Simulation summary

Compound & Space group & Case & Method & Remark & Result \\
\hline
Cu & #225 & cleavage fracture on a (111) plane decorated with Sn_Cu substitutional defects, 9.04 Sn per nm² or 1 per 2 primitive cells of the plane, neutral cell, cut between atomic planes 2.06 Å apart & r²SCAN & the guests by themselves already part the crystal & rigid-body separation energy E_sep at a crack opening of 2.2 Å 1.170 J/m²; rigid separation energy in the large-separation limit 1.334 J/m² \\
amorphous Ta₂O₅ bearing 4.7 OH groups per square nanometer & - & N atom (in C5H16NSi, which has no bond to the surface; bonded to H, 2 C and Si; donating an H bond to O) of reacted SiMe3(NMe2) (turned into C5H16NSi (with H from the slab, with no bond to the surface)), coverage 0.79 per nm² & r2SCAN ΔSCF on r2SCAN+rVV10 geometries & not checked against measurements; one small patch, and a learned potential made the glass; the surface is metastable, as it has a lower form; other products may be lower & XPS chemical shift of N 1s with respect to N bonded to 2 C and one Si in gaseous (dimethylamino)trimethylsilane 2.09 eV; initial-state contribution to the N 1s core-level shift relative to N bonded to 2 C and Si in gas-phase SiMe3(NMe2) 3.10 eV; final-state contribution to the N 1s core-level shift relative to N bonded to 2 C and Si in gas-phase SiMe3(NMe2) -1.01 eV \\
amorphous Ta₃₆Si₁₄N₅₀ with one added Zn atom & - & relaxed from the largest voids, mean over sites & PBEsol on r2SCAN geometries & the same calculation in r2SCAN missed its lab check; a learned potential made the glass; other atoms move most in some hops; the glass settled further at some sites; a lower path may be missing; an estimate, as the glass settled further at some sites; single hops understate the barrier to diffusion & solution energy at the saddle point of the lowest-barrier hop, relative to bulk Zn 1.99 eV \\
gas-phase abstraction Ru(CH3)Cp(CO)2 + O → Ru(CH2)Cp(CO)2 + OH & - & - & ωB97X-D3(BJ) & - & internuclear separation of the reacting C–H bond in the first reactant 1.10 Å; first-reactant Mayer bond order for the C–H bond that undergoes reaction 0.96; Hirshfeld charge q_Ru in reactant 1 0.33 e; q(C) at the reaction center of reactant 1 (Hirshfeld) -0.25 e \\
bare GaN(101̄0) following fluorine adsorption, 8.1 × 10¹⁴ cm⁻² F added & - & reaction HF(g) → F(surface) + 1/2 H2(g), 0.99 nm² cell & RPBE//r2SCAN+rVV10 & not checked against measurements; a rebuilt layer, which a real surface needn't reach & mean reaction energy between zero coverage and this coverage -0.51 eV \\
4H-SiC & - & pair made of beryllium substituting for silicon and vanadium substituting for silicon, 4H polytype, charge 0, spin 1/2, on the hexagonal site of Si and the quasi-cubic site of Si, about C1 symmetry, nucleus: Si with 4 C at 1.86 to 1.90 Å, 1.86 Å from the atom with the most spin, the 2nd highest in isotropic coupling's size of 3 such & r2SCAN on HSE06 geometries & the isotropic part lacks core polarization & isotropic part of the ²⁹Si hyperfine tensor 24.0 MHz; A_dip(²⁹Si) (A∥ = A_iso + 2A_dip) 0.69 MHz \\
cubic Y2O3 & Ia-3 & interstitial Ni & HSE & a lower state may be missing; less sure for a partly filled d or f shell; the carriers may be the host's own; a charge may not be stable; the host's gap may be too narrow; this method missed its lab check & ε(0/-1) − Ev 5.27 eV; Ec − ε(0/-1) 0.38 eV \\
the reaction Al(CH3)3* → Al(CH3)2* + CH3* on Al/Ni-terminated NiAl(110) precovered with 3.0 (EtCp) per nm² & - & 1.64 nm² cell & rev-vdW-DF2 & this method missed its lab check on clean surfaces' barriers; the saddle has no imaginary mode on a rigid slab; the layer rearranges into a higher form than its reference, and a lower one may exist; it binds differently on the clean surface; the clean surface's cell may differ in width & transition-state destabilisation relative to the clean surface, both energies referenced to the gas (positive = less stable) 0.88 eV \\
β-Ga₂O₃ & #12 & sulfur–oxygen complex (S(O)–Oᵢ), charge 0, at a 3-fold site of O, Cs symmetry & HSE06 at r2SCAN's lattice & - & d(O–S) at the defect 1.541 Å \\
gas-phase protolysis Ti(CH3)2Cp2 + N2H4 → Ti(NH2NH)(CH3)Cp2 + CH4 & - & - & transition-state theory with Eckart tunneling on ωB97M-V//ωB97X-D3(BJ) & this method missed its lab check on rates & log10 k at 100 °C (high-pressure limit, k in cm³ molecule⁻¹ s⁻¹) -30.3; log10 k at 200 °C (high-pressure limit, k in cm³ molecule⁻¹ s⁻¹) -27.3; log10 k at 300 °C (high-pressure limit, k in cm³ molecule⁻¹ s⁻¹) -25.2; log10 k at 400 °C (high-pressure limit, k in cm³ molecule⁻¹ s⁻¹) -23.6 \\
rhombohedral LaAlO₃ & #167 & nitrogen substituting for oxygen (N(O)), net spin 0 μB at charge +3 and 1 μB at charge +2, in a metastable form at charge +3 & HISS & a lower electronic state was found; one charge is never the lowest (negative U); the carrier changes its orbital on the way; one vibration describes it poorly; such barriers missed their lab check, and real ones can be far lower & hole capture barrier Eb (classical, CCD, initial charge state q = +2) 0.33 eV \\
polar orthorhombic (Pca21) HfO2 with Sc on 6.25% of the cation sites and compensating vacancies on 1.56% of the O sites & - & (111) film at +3% biaxial strain, one quasi-random Hf30Sc2O63 cell, uniform polarization reversal with the polar and spacer layers swapping roles & r2SCAN+rVV10 & not checked against measurements & ΔEsw (switching barrier) 52.1 meV per formula unit; energy of the switched state relative to the initial state, with the dopant sites unchanged 0.0 meV per formula unit; Psp (half the switching charge along c) 39.6 μC/cm2; spontaneous polarization along the film normal 22.2 μC/cm2 \\
Ti2AlC & P63/mmc & F migration by the interstitial mechanism, in the slowest direction, along [001] & PBEsol + harmonic transition-state theory on rescaled r2SCAN geometries and vibrations & not checked against measurements; one saddle of the network is mostly a move of host atoms, with an assumed prefactor & common logarithm of the diffusion constant in m² s⁻¹ at 100 °C -73.7; common logarithm of the diffusion constant in m² s⁻¹ at 400 °C -43.2; common logarithm of the diffusion constant in m² s⁻¹ at 800 °C -29.2; apparent activation energy of the diffusion coefficient at 400 °C 5.05 eV; log₁₀ of the diffusivity prefactor in m²/s at 400 °C -5.4 \\
interstitial H in amorphous In-Ti oxide (In:Ti = 5:1) & - & 155-atom sample no. 5 & HISS & a learned potential made the glass; the activation energy is too high, to judge by measurements on In-Ga-Zn oxides & percolation threshold energy for long-range hopping above the most stable site, charge state +1 1.37 eV \\
the reaction MoCl5* → MoCl4* + Cl* on Si-terminated tetragonal MoSi2(112) precovered with 6.5 Cl per nm² & - & 1.24 nm² cell & harmonic transition-state theory on optB88-vdW//rev-vdW-DF2 & the same calculation in rev-vdW-DF2 missed its lab check on clean surfaces' barriers; the surface itself rearranges; the layer rearranges into a higher form than its reference, and a lower one may exist; an adsorbed state may be short-lived; the barrier may be far too high, as the path may not begin at the reactant's lowest pose; the saddle has no imaginary mode on a rigid slab; may include a further rebuilding of the surface; the saddle is mainly another motion than the bond's breaking; may be too fast, as any rise to the separated fragments isn't counted; further bonds break past the saddle & log10(k1/s⁻¹), forward step, T = 200 °C -9.7; log10(k1/s⁻¹), forward step, T = 300 °C -6.3; log10(k1/s⁻¹), forward step, T = 400 °C -3.9 \\
oxidation of the Si-Si bond of SiF₃-SiH₃ (Si cluster model) by H₂O₂(aq) with F⁻(aq) & - & 3 further explicit waters, etchant at 1 mol/L, its parts already together, multistep oxidation & ωB97M-V/C-PCM//B3LYP-D4 & this method missed its lab check; in ωB97M-V/SMD it lies below a neighboring minimum, so is no barrier from that side & Gibbs free energy change from the free reactants to the second transition state (formation of the Si–O bond and 2 hydrogen transfers) at 25 °C 22.7 kJ/mol \\
In-Ga-Zn oxide (amorphous, 1:1:4 metal atomic ratio) & - & O atom (bonded to 4 Zn; 3.74 Å from the defect) at an O vacancy holding one H (charge +1; as H on metal; the missing O was bonded to 1 Ga and 2 Zn; nearest metals Ga at 1.8 Å, Zn at 2.1 Å, Zn at 2.8 Å, Zn at 3.2 Å and Zn at 3.3 Å) & LAK on r2SCAN geometries & such values missed their lab check; a learned potential made the glass & electric quadrupole coupling constant C_Q of the O-17 nucleus 3.00 MHz \\
amorphous InZnO_x (In/Zn = 1/5) & - & O atom (bonded to 4 Zn; 2.77 Å from the defect) at interstitial H (charge -1; as H on metal; nearest metals Zn at 1.7 Å, In at 1.9 Å, In at 2.8 Å, Zn at 2.8 Å and Zn at 2.9 Å) & HSE06 on r2SCAN geometries & such values missed their lab check; a learned potential made the glass; usually not the lowest form at this charge & electric quadrupole coupling constant C_Q of the O-17 nucleus 2.12 MHz \\
rutile SnO₂ & #136 & platinum substituting for tin (Pt(Sn)), charge +1, spin 1/2, about D2h symmetry, nucleus: O with 1 Pt at 2.00 Å and 2 Sn at 2.08 to 2.11 Å, 2.0 Å from the atom with the most spin, mean of 4 alike & HSE & - & net p-electron spin within the atom's projector augmented-wave sphere 0.022 electrons \\
amorphous InGaO_x (In/Ga = 2/1) & - & In atom (bonded to 5 O at 2.06 to 2.27 Å), defect-free, quenched sample 5 & r2SCAN with semicore states & such values missed their lab check, which had only other elements; a learned potential made the glass & QCC C_Q for In-115 121 MHz \\
amorphous In-Zn oxide (In:Zn = 1:2) & - & O atom (bonded to 1 In and 3 Zn; 3.24 Å from the defect) at an O vacancy with one H 3.9 Å away (charge -1; as H on metal; the missing O was bonded to 1 In and 3 Zn; the metals nearest to the vacant site are In at 1.7 Å, Zn at 1.8 Å, In at 2.4 Å, In at 2.5 Å and Zn at 3.2 Å) & r²SCAN & such values missed their lab check; a learned potential made the glass; it may ionize in a larger cell; metals trap two of the electrons, and in HSE06 such forms are almost never as stable as charge +1; includes a lasting rearrangement of the glass & electric quadrupole coupling constant C_Q of the O-17 nucleus -3.37 MHz; EFG tensor asymmetry 0.74 \\
LiNbO3-type LiTaO₃ & - & selenium substituting for oxygen (Se(O)) & r2SCAN with HSE06 band edges & - & ZPL for capture of a valence-band hole (initial charge state 0) 2.77 eV; Franck–Condon shift for hole capture at charge 0 1.04 eV; average phonon energy for hole capture in charge state 0 55 meV; Huang–Rhys factor S (lower bound, hole capture, q = 0) 18.9; classical hole capture barrier (q = 0) 0.71 eV; emission bandwidth at room temperature for hole capture by a center of charge 0 0.64 eV \\
aqueous Si-Ge scission with HF as the etching species (SiF₃-Ge(SiH₃)₃ cluster for SiGe) & - & 3 further explicit waters, etchant at 1 mol/L, associative path & ωB97M-V/SMD//B3LYP-D4 & this method missed its lab check; the change with temperature is unreliable; B3LYP-D4 and ωB97M-V disagree, so the saddle may be misplaced; ωB97M-V's barriers for Ge and SiGe are far above those from measured etch rates & largest free energy barrier at 80 °C measured from the reactants or any preceding minimum 71.9 kJ/mol; log10 of the per-bond transition state theory rate in s⁻¹ at 80 °C in 1 M etchant 2.2 \\
hydroxylated (11̄02) surface of α-Al₂O₃ with OH coverages of 4.1 nm⁻² (terminal) and 4.1 nm⁻² (bridging) & - & Si atom (in ClH2Si; bonded to 2 H and Cl, and to O of the surface) of reacted SiH2Cl2 (split into ClH2Si (on O) and Cl (on Al)), coverage 0.82 per nm² & HSE06 ΔSCF on r2SCAN+rVV10 geometries & not checked against measurements; other products may be lower & binding-energy shift ΔEB of the Si 2p3/2 level from that of Si bound to 2 H and 2 Cl in gaseous SiH₂Cl₂ -0.61 eV \\
a single Co adatom at a B step (with a triangular microfacet) of Pd(111) & - & - & transition-state theory on PBEsol & the same calculation in r2SCAN+rVV10 missed its lab check on barriers; the adatom is metastable, as it's lower once it enters or rearranges the surface; only a scale, as the barrier is under 3 kT & terrace diffusion hop rate per path at 400 °C 1.8e+11 s⁻¹ \\
decomposition of adsorbed Al(CH₃CH(CH₂)CH₃)F₂ to surface-bound Al(CH₃CH(CH₂)CH₃)F and one F adatom on the Al-terminated (101̄1) surface of Ni₂Al₃ & - & - & harmonic transition-state theory on r2SCAN+rVV10//rev-vdW-DF2 & the same calculation in rev-vdW-DF2 missed its lab check on barriers & log10(k1/s⁻¹), forward step, T = 200 °C 5.5; log10(k1/s⁻¹), forward step, T = 300 °C 6.9; log10(k1/s⁻¹), forward step, T = 400 °C 7.9; log10 of the reverse rate constant in s⁻¹ at 300 °C, per site at unit coverages 9.4; log₁₀ of the surface reaction probability per collision from the gas phase at 300 °C 0.0 \\
zirconium-doped InP (F-43m) with a dopant concentration of 6.1×10²⁰ atoms/cm³ (3.12% of the indium replaced) & - & periodic array of neutral dopants, at the undoped r2SCAN+rVV10 lattice, site symmetry -42m & r²SCAN & not checked against measurements; another form is close in energy, and other methods may prefer it; dopant states pin the Fermi level, so the carrier count is an estimate & shift of the Fermi level relative to the conduction band edge due to spin-orbit coupling (rigid-band undoped host, same electron count) -0.002 eV \\
NH₂-functionalized (101) face of α-cristobalite SiO₂ (4.9 groups/nm²) & - & band of the Si-N stretch of NH2 bonded to Hf and Si (2 modes per cell) at the reacting site after the step N-H* + HfCl4 → N-HfCl3* + HCl, 1.6 nm² cell & r2SCAN+rVV10 & such values missed their lab check in r2SCAN+rVV10; one of several forms of this termination; the product may have lower forms & harmonic wavenumber of the lowest mode in the band 824 cm⁻¹; upper end of the band's harmonic frequency range 842 cm⁻¹ \\
β-PbF2(111) & - & ligand transfer F* + SiCl2(CH3)2 → Cl* + SiFCl(CH3)2, which hands Cl to a top Pb atom (originally bonded to 7 F), 1.35 nm² cell & transition-state theory on HSE06-D3(BJ)//r2SCAN+rVV10 & r2SCAN+rVV10 missed its lab check on barriers; a barrierless path may exist; a lower path may exist & common logarithm of the reaction frequency per free site in s⁻¹ at 150 °C, gas supplied at 1 Torr 2.7; common logarithm of the reaction frequency per free site in s⁻¹ at 250 °C, gas supplied at 1 Torr 2.2; common logarithm of the reaction frequency per free site in s⁻¹ at 350 °C, gas supplied at 1 Torr 2.0; log10 of the rate constant for crossing the barrier from the initial state, in s⁻¹, at 150 °C 8.7; log10 of the rate constant for crossing the barrier from the initial state, in s⁻¹, at 250 °C 9.3; log10 of the rate constant for crossing the barrier from the initial state, in s⁻¹, at 350 °C 9.7 \\
hydroxylated (1̄11) surface of monoclinic ZrO₂ with 4.5 bridging OH groups per nm² & - & surface O atom (bonded to 3 Zr, and to Hf of the adsorbate; 0.6 Å below the adsorbate-free surface's top heavy atom) beside intact adsorbed HfBr4, coverage 0.75 per nm² & r2SCAN on r2SCAN+rVV10 geometries & a bond of the surface opens & net Bader charge of the oxygen atom in the ground state -1.37 e; net Bader charge of the core-ionized oxygen atom, core-hole charge included -0.84 e \\
ScF₃(100) surface at a six-coordinate site & - & reaction Sc(NMe2)2* + F* → Sc vacancy + ScF(NMe2)2(g) at a top Sc atom (originally bonded to 6 F), 1.62 nm² cell & HSE06-D3(BJ)//r2SCAN+rVV10 & not checked against measurements; a state may be metastable; includes a rearrangement of the surface; the vacancy's form may be peculiar to r2SCAN+rVV10 & etch product desorption energy 5.10 eV \\
zinc-blende GaAs & F-43m & interstitial C, net spin 2 μB at charge 0 and 1 μB at charge -1 & HISS & the spin is unsure & mass-weighted structural difference ΔQ = (Σ mi ΔR_i²)^½ between charge states 0 and -1 6.13 amu^½ Å; largest single-atom relaxation between charge states 0 and -1 0.62 Å \\